Within HSE06, Bi2TeO6 (space group P42/mnm) is found to have a calculated band gap of 2.63 eV.
monoclinic SrB₂O₄ (space group P2₁/c) was studied in HSE06, where its calculated band gap equals 8.03 eV.
Within DD-r²SCANH, cubic Ca₃NF₃ (space group Pm-3m) is found to have a calculated band gap of 4.76 eV.
Within HSE06, trigonal RbTb₂AsTe₂ (space group P-3m1) (remark: 4f levels left out) is found to have a calculated band gap of 0.73 eV.
rhombohedral Ag₁₅Pd₂Ir₁₅S₃₂ (space group R-3m) was studied in r²SCANh, where its calculated band gap equals 1.05 eV.
ZrSiO4 (space group I41/amd) was studied in r2SCAN, where its calculated band gap equals 5.24 eV. As measured, it has a band gap of 6.5 eV (body-centred tetragonal, approximate).
triclinic Ba₇Sr₆Hg(O₂)₁₄ (space group P-1) was studied in r2SCAN, where its calculated band gap equals 2.03 eV.
Within HSE06, monoclinic Fr₃SbTe₃ (space group C2/c) is found to have a calculated band gap of 1.64 eV.